Relaxed structures from a DFT study of Cu on Ga's site at the perfect basal screw dislocation in GaN (P63mc)

They can include metastable forms and reference structures, such as a clean host or a free molecule. Learned potentials proposed many of the starting structures, and made any amorphous part.

The defect in the dipole's cell (CuGa287N288), relaxed in r2SCAN:
576
Lattice="16.6421 -15.5336 1.5917 16.5744 15.5336 -1.592 0 0 12.7345" pbc="T T T"
N 23.269 7.441 -0.675
Ga 10.365 8.085 -0.63
N 12.206 7.451 -0.477
Ga 21.432 8.091 -0.509
N 21.436 10.044 -0.492
Ga 12.206 10.677 -0.496
N 21.429 4.877 -0.395
Ga 12.22 5.5 -0.418
N 17.738 7.459 -0.405
Ga 15.898 8.093 -0.4
N 15.899 10.044 -0.406
Ga 17.738 10.682 -0.398
N 15.905 4.865 -0.312
Ga 17.741 5.509 -0.32
N 17.732 12.633 -0.326
Ga 15.893 13.27 -0.306
N 12.204 2.262 -0.182
Ga 21.398 2.927 -0.235
N 17.725 2.275 -0.132
Ga 15.893 2.915 -0.143
N 15.929 -0.318 0.139
Ga 17.758 0.328 0.115
N 21.451 -0.318 0.206
Ga 12.24 0.316 0.183
N 3.858 2.275 0.204
Ga 29.705 2.92 0.164
N 17.769 -2.902 0.324
Ga 15.93 -2.268 0.301
Ga 23.261 0.352 0.283
N 12.245 -2.92 0.393
Ga 21.463 -2.269 0.417
N 10.429 -0.325 0.38
N 25.934 2.28 0.397
Ga 10.413 -2.27 0.536
N 23.301 -2.888 0.621
Ga 7.609 2.903 0.56
N 7.614 4.853 0.608
N 10.404 -5.504 0.661
Ga 23.31 -4.844 0.65
Ga 26.042 5.499 0.663
N 27.012 -5.496 0.932
Ga 6.701 -4.85 0.943
N 9.431 7.444 0.947
Ga 24.197 8.089 0.897
N 6.69 -2.894 0.967
Ga 27.011 -2.247 1.039
N 24.209 4.86 1.011
Ga 9.444 5.49 0.962
Ga 24.178 2.909 1.091
N 20.5 7.463 1.098
Ga 13.134 8.09 1.12
N 13.136 10.04 1.101
Ga 20.504 10.68 1.115
N 28.845 -2.904 1.19
Ga 4.854 -2.271 1.174
N 27.021 -0.29 1.181
N 9.393 2.248 1.244
N 13.148 4.86 1.198
Ga 20.5 5.514 1.197
N 14.974 7.455 1.192
Ga 18.661 8.096 1.18
N 18.663 10.047 1.185
Ga 14.974 10.678 1.187
Ga 6.644 0.35 1.317
N 18.663 4.873 1.279
Ga 14.982 5.504 1.266
N 14.971 12.628 1.27
Ga 18.657 13.269 1.273
N 4.837 -0.319 1.387
N 32.53 -0.314 1.442
Ga 28.84 0.332 1.393
N 20.467 2.276 1.397
Ga 13.136 2.912 1.4
Ga 18.644 2.922 1.44
Ga 1.144 0.33 1.473
N 14.969 2.271 1.464
N 14.979 -13.259 1.708
Ga 18.677 -12.611 1.746
N 18.686 -0.315 1.733
Ga 15 0.322 1.713
Ga 20.511 0.339 1.749
N 13.176 -0.324 1.79
N 28.797 2.273 1.762
Ga 4.793 2.926 1.836
N 18.698 -10.661 1.909
Ga 15.015 -10.032 1.919
N 15.009 -2.909 1.909
Ga 18.692 -2.266 1.908
Ga 26.977 2.935 1.946
N 13.184 -10.674 1.994
Ga 20.535 -10.021 1.996
N 15.009 -8.08 1.993
Ga 18.695 -7.438 2.007
N 18.698 -5.488 1.999
Ga 15.009 -4.859 1.995
N 20.531 -2.902 2.009
Ga 13.17 -2.273 1.957
N 24.286 -0.305 2.022
Ga 9.445 0.318 1.962
N 6.589 2.242 2.022
N 20.535 -8.072 2.092
Ga 13.169 -7.448 2.065
N 13.172 -5.499 2.08
Ga 20.539 -4.854 2.07
N 9.463 -2.908 2.17
Ga 24.245 -2.251 2.226
N 26.994 4.865 2.211
Ga 6.663 5.489 2.189
N 9.458 -8.08 2.254
Ga 24.236 -7.447 2.298
N 24.243 -5.49 2.264
Ga 9.471 -4.859 2.265
N 7.632 -5.49 2.515
Ga 26.081 -4.849 2.509
Ga 7.64 -2.257 2.548
N 23.265 7.45 2.513
N 26.072 -2.895 2.593
N 10.389 4.85 2.595
Ga 23.264 5.498 2.607
Ga 10.365 8.084 2.552
N 12.206 7.451 2.705
Ga 21.429 8.095 2.676
N 21.434 10.047 2.692
Ga 12.209 10.671 2.688
N 3.921 -2.901 2.765
Ga 29.775 -2.266 2.809
N 7.686 -0.312 2.757
Ga 26.045 0.334 2.799
N 23.183 2.246 2.785
Ga 10.379 2.907 2.833
N 21.424 4.879 2.79
Ga 12.22 5.5 2.765
N 17.738 7.459 2.779
Ga 15.898 8.093 2.784
N 15.899 10.043 2.777
Ga 17.738 10.681 2.786
N 15.905 4.865 2.872
Ga 17.74 5.509 2.865
N 17.734 12.632 2.857
Ga 15.895 13.267 2.877
N 2.075 -0.314 3.039
N 29.777 -0.317 2.968
Ga 3.9 0.34 3.027
N 12.205 2.262 3.002
Ga 15.892 2.916 3.042
Ga 21.391 2.929 2.955
Ga 31.604 0.325 3.053
N 17.724 2.275 3.055
N 17.748 -13.258 3.312
Ga 15.913 -12.616 3.317
N 15.928 -0.318 3.323
Ga 17.756 0.328 3.299
N 21.442 -0.32 3.391
Ga 12.24 0.317 3.367
N 3.857 2.275 3.386
Ga 29.738 2.917 3.363
N 15.938 -10.668 3.497
Ga 17.773 -10.025 3.506
N 17.768 -2.903 3.508
Ga 15.929 -2.268 3.484
Ga 23.248 0.349 3.469
N 25.994 2.255 3.541
N 21.464 -10.657 3.589
Ga 12.251 -10.029 3.607
N 17.772 -8.075 3.592
Ga 15.932 -7.442 3.585
N 15.934 -5.492 3.589
Ga 17.772 -4.853 3.582
N 12.246 -2.918 3.577
Ga 21.46 -2.271 3.601
N 10.429 -0.325 3.564
N 12.239 -8.079 3.665
Ga 21.465 -7.442 3.699
N 21.47 -5.49 3.678
Ga 12.244 -4.865 3.677
Ga 10.412 -2.269 3.72
Ga 7.61 2.903 3.743
Ga 10.398 -7.447 3.827
N 10.404 -5.495 3.846
Ga 23.308 -4.849 3.834
N 23.298 -2.894 3.806
N 7.613 4.853 3.792
Ga 26.048 5.496 3.837
N 23.303 -8.09 3.867
N 27.012 -5.497 4.113
Ga 6.699 -4.846 4.128
Ga 9.444 5.489 4.146
N 9.431 7.442 4.13
Ga 24.201 8.089 4.081
N 6.69 -2.892 4.151
Ga 27.019 -2.265 4.229
Ga 24.215 2.906 4.24
N 24.218 4.856 4.185
N 20.5 7.463 4.284
Ga 13.135 8.086 4.304
N 13.138 10.035 4.285
Ga 20.504 10.681 4.3
N 28.852 -2.915 4.374
Ga 4.853 -2.27 4.358
N 27.034 -0.321 4.376
N 9.393 2.248 4.427
N 13.148 4.859 4.382
Ga 20.499 5.515 4.383
N 14.976 7.453 4.376
Ga 18.66 8.096 4.365
N 18.663 10.046 4.37
Ga 14.976 10.675 4.371
Ga 6.644 0.35 4.5
N 18.663 4.872 4.464
Ga 14.983 5.503 4.451
N 14.975 12.624 4.454
Ga 18.658 13.268 4.457
N 4.836 -0.318 4.571
N 32.534 -0.317 4.626
Ga 28.846 0.32 4.578
N 14.97 2.271 4.65
N 20.466 2.275 4.586
Ga 13.136 2.912 4.584
Ga 18.644 2.922 4.626
Ga 1.147 0.329 4.657
N 14.996 -13.261 4.896
Ga 18.675 -12.612 4.927
N 18.683 -0.316 4.917
Ga 15 0.322 4.898
Ga 20.507 0.338 4.935
N 28.812 2.264 4.946
N 13.176 -0.323 4.974
Ga 4.793 2.926 5.019
N 18.697 -10.661 5.092
Ga 15.015 -10.03 5.102
N 15.009 -2.909 5.093
Ga 13.17 -2.272 5.142
Ga 18.691 -2.267 5.092
Ga 9.445 0.318 5.146
Ga 26.988 2.91 5.132
N 13.181 -10.672 5.172
Ga 20.534 -10.022 5.179
N 15.009 -8.079 5.177
Ga 13.169 -7.446 5.249
Ga 18.695 -7.439 5.191
N 18.697 -5.488 5.183
Ga 15.009 -4.858 5.179
N 20.529 -2.903 5.193
N 24.291 -0.314 5.199
N 6.589 2.242 5.205
N 20.534 -8.073 5.276
N 13.172 -5.498 5.264
Ga 20.538 -4.856 5.254
N 9.462 -8.087 5.434
N 24.242 -5.496 5.447
N 9.462 -2.906 5.354
Ga 24.247 -2.259 5.407
N 26.998 4.851 5.383
Ga 6.663 5.488 5.373
Ga 24.236 -7.451 5.481
Ga 9.472 -4.856 5.451
N 7.633 -5.49 5.699
Ga 26.079 -4.859 5.693
Ga 7.639 -2.256 5.733
N 23.269 7.444 5.694
Ga 10.366 8.081 5.736
N 26.07 -2.91 5.778
N 10.389 4.85 5.779
Ga 23.273 5.49 5.787
N 7.686 -0.312 5.941
Ga 12.22 5.499 5.949
N 12.207 7.449 5.89
Ga 21.432 8.093 5.86
N 21.435 10.045 5.876
Ga 12.211 10.665 5.872
N 3.921 -2.901 5.95
Ga 29.779 -2.273 5.993
Ga 26.053 0.317 5.979
N 23.201 2.24 5.957
Ga 10.378 2.907 6.017
N 21.431 4.876 5.972
N 17.739 7.458 5.964
Ga 15.899 8.091 5.968
N 15.9 10.041 5.962
Ga 17.739 10.68 5.97
N 17.735 12.631 6.042
Ga 21.407 2.925 6.134
N 15.907 4.865 6.057
Ga 17.743 5.508 6.051
Ga 15.896 13.265 6.062
N 2.076 -0.315 6.223
N 29.785 -0.325 6.151
Ga 3.901 0.339 6.212
Ga 31.609 0.322 6.237
N 12.204 2.262 6.185
N 17.728 2.275 6.242
Ga 15.895 2.915 6.227
N 17.756 -13.259 6.497
Ga 15.925 -12.617 6.503
N 15.928 -0.318 6.508
Ga 17.757 0.328 6.485
Ga 29.748 2.912 6.545
N 21.445 -0.322 6.572
Ga 12.24 0.317 6.551
Ga 23.254 0.343 6.646
N 3.861 2.275 6.571
N 15.939 -10.668 6.68
Ga 17.774 -10.025 6.69
N 17.769 -2.903 6.693
Ga 15.929 -2.268 6.669
N 10.429 -0.325 6.748
N 26.006 2.243 6.72
N 21.463 -10.657 6.772
Ga 12.254 -10.033 6.79
N 12.24 -8.083 6.848
N 17.772 -8.075 6.776
Ga 15.932 -7.442 6.769
N 15.934 -5.492 6.773
Ga 17.773 -4.853 6.766
N 12.245 -2.919 6.761
Ga 21.461 -2.273 6.784
Ga 21.465 -7.444 6.883
N 21.468 -5.491 6.862
Ga 12.244 -4.866 6.862
Ga 10.412 -2.269 6.905
Ga 7.609 2.903 6.927
Ga 10.399 -7.452 7.01
N 10.404 -5.5 7.03
Ga 23.307 -4.854 7.016
N 23.296 -2.901 6.986
N 7.613 4.852 6.976
Ga 26.055 5.482 7.02
N 23.302 -8.091 7.052
N 27.012 -5.501 7.298
Ga 6.7 -4.848 7.313
N 6.69 -2.893 7.336
Ga 9.444 5.489 7.33
N 9.431 7.442 7.315
Ga 24.204 8.081 7.265
Ga 27.022 -2.28 7.409
Ga 24.23 2.898 7.417
N 24.225 4.848 7.366
Ga 4.853 -2.271 7.543
N 20.503 7.46 7.467
Ga 13.135 8.085 7.489
Ga 18.663 8.095 7.549
N 13.138 10.033 7.471
Ga 20.505 10.679 7.484
N 28.856 -2.923 7.557
N 27.042 -0.34 7.551
N 9.392 2.248 7.611
N 13.148 4.859 7.566
N 18.67 4.871 7.648
Ga 14.983 5.503 7.634
Ga 20.507 5.511 7.567
N 14.976 7.453 7.56
N 18.664 10.045 7.554
Ga 14.976 10.674 7.555
N 14.976 12.623 7.638
Ga 18.658 13.268 7.642
Ga 6.644 0.349 7.685
N 4.836 -0.319 7.755
N 32.537 -0.319 7.811
Ga 1.149 0.328 7.841
Ga 28.852 0.31 7.758
N 14.969 2.27 7.833
N 20.485 2.275 7.772
Ga 13.136 2.912 7.768
Ga 18.655 2.921 7.811
N 15.005 -13.264 8.079
Ga 18.68 -12.612 8.112
N 18.688 -0.315 8.101
Ga 15 0.321 8.082
Ga 20.514 0.337 8.119
N 28.825 2.254 8.122
N 13.176 -0.324 8.158
Ga 4.793 2.925 8.204
N 18.698 -10.661 8.275
Ga 15.016 -10.03 8.286
N 15.008 -2.909 8.276
Ga 13.17 -2.273 8.326
Ga 18.693 -2.266 8.276
Ga 9.445 0.318 8.33
Ga 27.008 2.887 8.324
N 13.182 -10.675 8.356
Ga 20.535 -10.021 8.363
N 15.009 -8.08 8.361
Ga 13.168 -7.449 8.433
Ga 18.695 -7.438 8.374
N 13.171 -5.5 8.448
N 18.698 -5.488 8.367
Ga 15.009 -4.859 8.363
Ga 20.539 -4.854 8.438
N 20.531 -2.902 8.378
N 24.282 -0.328 8.374
N 6.589 2.242 8.39
N 20.535 -8.073 8.46
N 9.463 -2.909 8.539
N 9.466 -8.098 8.617
N 24.241 -5.495 8.632
Ga 9.472 -4.86 8.635
Ga 24.243 -2.268 8.588
N 26.999 4.83 8.571
Ga 6.663 5.489 8.557
Ga 24.235 -7.45 8.665
N 7.634 -5.496 8.882
Ga 26.08 -4.861 8.877
Ga 7.64 -2.258 8.917
N 23.273 7.436 8.878
Ga 10.365 8.083 8.921
N 26.07 -2.911 8.962
N 10.389 4.85 8.963
Ga 23.285 5.48 8.973
Ga 21.436 8.089 9.043
N 3.921 -2.902 9.134
N 7.686 -0.313 9.125
Ga 26.05 0.282 9.139
Ga 12.22 5.5 9.134
N 12.207 7.45 9.074
N 17.738 7.458 9.147
N 15.899 10.042 9.147
N 21.437 10.042 9.06
Ga 12.211 10.666 9.056
Ga 29.779 -2.276 9.176
N 23.236 2.247 9.157
Ga 10.378 2.907 9.2
N 15.907 4.865 9.24
N 21.439 4.874 9.158
Ga 17.742 5.508 9.232
Ga 15.898 8.092 9.152
Ga 17.738 10.681 9.154
N 17.733 12.631 9.226
Ga 15.894 13.267 9.246
N 29.786 -0.33 9.333
Ga 21.424 2.926 9.324
N 2.076 -0.316 9.409
Ga 3.9 0.339 9.396
Ga 31.608 0.321 9.419
N 12.204 2.262 9.369
N 17.727 2.274 9.42
Ga 15.894 2.915 9.409
N 17.761 -13.259 9.681
Ga 15.931 -12.617 9.685
N 15.929 -0.318 9.691
Ga 12.24 0.316 9.734
Ga 17.758 0.328 9.667
Ga 29.755 2.915 9.721
N 21.453 -0.317 9.757
Ga 23.266 0.347 9.831
N 3.859 2.274 9.756
N 15.94 -10.668 9.863
Ga 17.775 -10.024 9.874
Ga 17.773 -4.853 9.95
N 12.245 -2.921 9.944
N 17.769 -2.902 9.876
Ga 15.93 -2.268 9.852
N 10.429 -0.326 9.931
N 26.003 2.16 9.87
N 21.463 -10.657 9.956
Ga 12.253 -10.04 9.976
N 12.24 -8.089 10.032
N 17.773 -8.075 9.959
Ga 15.932 -7.442 9.952
N 15.934 -5.492 9.956
N 21.47 -5.489 10.046
Ga 12.243 -4.869 10.045
Ga 21.464 -2.269 9.969
Ga 21.466 -7.442 10.067
Ga 10.412 -2.27 10.088
Ga 7.609 2.903 10.111
N 23.303 -8.091 10.236
Ga 10.399 -7.461 10.196
N 10.403 -5.507 10.214
Ga 23.309 -4.848 10.203
N 23.3 -2.893 10.177
N 7.613 4.853 10.16
Ga 26.067 5.451 10.221
Ga 24.208 8.075 10.448
N 27.012 -5.499 10.484
Ga 6.702 -4.852 10.496
N 6.691 -2.896 10.519
Ga 9.444 5.49 10.514
N 9.431 7.443 10.499
Ga 27.021 -2.277 10.596
N 24.23 4.837 10.558
N 20.501 7.46 10.648
N 28.854 -2.921 10.742
Ga 4.854 -2.272 10.726
N 27.039 -0.338 10.735
Ga 24.252 2.89 10.654
N 13.148 4.859 10.749
Ga 20.504 5.512 10.747
N 14.975 7.454 10.744
Ga 13.134 8.088 10.673
Ga 18.662 8.095 10.731
N 13.136 10.037 10.656
N 18.664 10.046 10.737
Ga 14.973 10.678 10.738
Ga 20.505 10.679 10.667
N 9.392 2.248 10.795
N 18.666 4.872 10.83
Ga 14.982 5.503 10.817
N 14.969 12.629 10.822
Ga 18.657 13.268 10.825
N 4.837 -0.32 10.939
Ga 6.644 0.349 10.868
Ga 28.84 0.325 10.928
N 20.473 2.274 10.945
N 32.533 -0.317 10.997
Ga 1.145 0.329 11.026
N 14.969 2.27 11.015
Ga 13.136 2.912 10.951
Ga 18.649 2.922 10.989
N 15.012 -13.264 11.258
Ga 18.678 -12.612 11.298
N 13.176 -0.324 11.341
N 18.689 -0.315 11.284
Ga 15 0.321 11.264
Ga 20.515 0.339 11.301
N 28.815 2.263 11.265
Ga 4.793 2.926 11.388
N 13.184 -10.673 11.541
N 18.698 -10.661 11.46
Ga 15.017 -10.029 11.47
Ga 20.535 -10.021 11.547
N 15.01 -8.08 11.544
Ga 15.009 -4.86 11.547
N 15.008 -2.91 11.46
Ga 13.17 -2.274 11.509
Ga 18.693 -2.265 11.459
Ga 9.445 0.318 11.513
Cu 26.969 2.896 11.521
N 20.535 -8.072 11.644
Ga 13.168 -7.452 11.617
Ga 18.695 -7.438 11.558
N 13.172 -5.502 11.631
N 18.699 -5.487 11.55
Ga 20.539 -4.853 11.621
N 20.532 -2.9 11.561
N 24.297 -0.297 11.563
N 6.589 2.242 11.574
N 9.463 -2.909 11.721
Ga 6.663 5.49 11.741
N 9.47 -8.114 11.803
Ga 24.236 -7.448 11.849
N 24.243 -5.493 11.816
Ga 9.473 -4.86 11.817
Ga 24.252 -2.247 11.775
N 26.999 4.866 11.806
N 7.636 -5.5 12.066
Ga 26.079 -4.855 12.062
N 26.07 -2.904 12.149
Ga 7.64 -2.257 12.1
N 10.389 4.851 12.146
Ga 23.274 5.486 12.155
N 3.921 -2.902 12.317
N 7.686 -0.313 12.308
Ga 26.066 0.37 12.308
N 23.193 2.245 12.332
Ga 29.773 -2.264 12.358
Ga 10.378 2.907 12.384
N 29.773 -0.311 12.517
N 2.075 -0.315 12.592
Ga 3.9 0.339 12.579
Ga 31.599 0.327 12.602
N 17.754 -13.259 12.867
Ga 15.921 -12.618 12.872
N 15.939 -10.669 13.048
N 21.464 -10.657 13.14
Ga 17.774 -10.025 13.057
N 17.772 -8.075 13.143
Ga 15.932 -7.442 13.136
N 15.934 -5.492 13.14
Ga 17.773 -4.853 13.133
Ga 12.25 -10.044 13.165
N 12.241 -8.087 13.216
N 21.471 -5.487 13.229
Ga 12.243 -4.868 13.228
Ga 21.466 -7.441 13.25
N 23.303 -8.09 13.42
Ga 10.399 -7.458 13.378
